K12Ir4O17 (Pmm2, No. 25) was studied in r2SCAN, where its cell volume per atom equals 17.7 Å3/atom.
Within r2SCAN, Ti19N20 (I4/m) is found to have a cell volume per atom of 9.6 Å3/atom.
Within r2SCAN, the (1 0 0) face of La2Ti2Si2O11 (P2_1/c, No. 14) is found to have a surface formation energy of 1.18 J/m².
Within r2SCAN, ZnScZr2N2 (P6_3/mmc, No. 194) is found to have a net spin moment of 0.00 μ_B/atom.
Within the study of adsorption in HSE06 (starting from r2SCAN's structures), the (0001) face of Pd4Sb (R-3m, No. 166) is found to have an E_ads(H) from HSE06 of -0.54 eV, an E_ads(S) from HSE06 of -0.19 eV and a HSE06 adsorption energy difference ΔE_H* − ΔE_S* of -0.35 eV.
Within r2SCAN+rVV10, Rb3Gd2ScO6 (C2/m, No. 12) is found to have a formation enthalpy of -2.94 eV per atom.
tellurium(IV) oxide (P3_221, No. 154) was studied in r2SCAN+rVV10, where its area-averaged γ of the equilibrium crystal shape (ECS) equals 0.52 J/m², its largest {hkl} Wulff area fraction equals 71 %, its flatness of the equilibrium crystal shape equals 1, its elongation ratio of the Wulff shape equals 1.96, its ECS sphericity equals 0.83 and its formation energy of a 5 nm nanoparticle equals -1.023 eV per atom.
Y2BeB2O7 (P-421m) was studied in PBEsol, at the ground state's structure, where its estimated energy of the trivalent cerium 5d state below the bottom of the conduction band equals 0.85 eV.
Cs3Ti8O16 (C2/m, No. 12) was studied in r2SCAN, where its cell volume per atom equals 14.6 Å3/atom.
The (11-22) face of CaTiTeO6 (P312, No. 149) was studied in r2SCAN, where its surface formation energy equals 1.00 J/m².
Within r2SCAN, Zr2BeAl3 (R-3m, No. 166) is found to have a rigidity modulus of 108 GPa and an E-modulus of 250 GPa.
Within r2SCAN+U, CuVO3 (P-1, No. 2) is found to have a theoretical density of 4.37 g cm⁻³ and an energy relative to the most stable decomposition products of 35 meV per atom.
Within r2SCAN, a neutral missing O atom (v_{O}) in Sr2CrWO8 (I-4, No. 82) (O-rich) is found to have a formation enthalpy of 3.31 eV.
Within a learned potential, on a structure that the potential relaxed and DFT didn't, TiOs3Si2 (P-3m1, No. 164) is found to have a V_MLIP (MLIP-relaxed geometry, not DFT-relaxed) of 13.13 Å3/atom, a ΔE_f with both energy and relaxation from an ML potential instead of DFT of -0.494 eV per atom and a ML-potential decomposition energy (negative if stable, structure relaxed by the potential and not by DFT) of 21 meV per atom.
Within r2SCAN+rVV10, LaOBr (P4/nmm) is found to have a theoretical density of 6.13 g cm⁻³ and a cohesive energy E_c of 6.19 eV per atom. In experiments on LaOBr (P4/nmm), the density is 6.11 g/cm³ (PbFCl type, X-ray density from lattice constants, X-ray diffraction).
K2H2C(CO3) (P-1) was studied in r2SCAN+rVV10, where its net spin moment equals 0.00 μ_B/atom.